K<sub>2</sub>Ag<sub>2</sub>SiTe<sub>4</sub> (Ibam) | hybrid DFT (HSE06) | calculated E<sub>g</sub> (direct) 1.55 eV